Q: What does r2SCAN give for cubic Ba$_{3}$SrNi (space group Pm$\bar{3}$m, No. 221) (remark: metallic, and in good metals electrons carry most of the heat)?
A: The B/G is 1.62, the longitudinal speed of sound is 2.67 km s⁻¹, the v$_{t}$ is 1.55 km s⁻¹, the mean sound speed is 1.72 km s⁻¹, the Debye temperature (Θ$_{D}$) is 139 K and the minimum lattice thermal conductivity is 0.24 W/m·K.

Q: What does r2SCAN give for rhombohedral Mg$_{2}$AgAu$_{4}$Al (space group R$\bar{3}$m, No. 166) (remark: metallic, and in good metals electrons carry most of the heat)?
A: The B/G is 4.19, the longitudinal speed of sound is 3.50 km s⁻¹, the v$_{t}$ is 1.49 km s⁻¹, the mean sound speed is 1.68 km s⁻¹, the Debye temperature (Θ$_{D}$) is 195 K and the minimum lattice thermal conductivity is 0.54 W/m·K.

Task: estimate the r2SCAN result for monoclinic Zn$_{2}$MoO$_{4}$(TeO$_{3}$) (space group P2$_{1}$, No. 4).
Answer: B/G 1.99, longitudinal speed of sound 4.15 km s⁻¹, v$_{t}$ 2.27 km s⁻¹, mean sound speed 2.54 km s⁻¹, Debye temperature (Θ$_{D}$) 312 K and minimum lattice thermal conductivity 0.83 W/m·K

Q: What does r2SCAN give for tetragonal AuSn$_{5}$P$_{4}$ (space group I4/mmm, No. 139) (remark: metallic, and in good metals electrons carry most of the heat)?
A: The B/G is 2.10, the longitudinal speed of sound is 4.30 km s⁻¹, the v$_{t}$ is 2.32 km s⁻¹, the mean sound speed is 2.59 km s⁻¹, the Debye temperature (Θ$_{D}$) is 276 K and the minimum lattice thermal conductivity is 0.64 W/m·K.